RbCu3S2 (C2/m) by DD-RSH-CAM with spin-orbit coupling → theoretical band-gap energy 2.07 eV
cubic Cu₅FeO₈ (F4̄3m, No. 216) by r²SCAN+U+rVV10 → maximum on-site magnetic moment 3.71 μB, magnetic polarization J 0.25 T, FM stabilisation energy against the most favourable competing order -89 meV per magnetic atom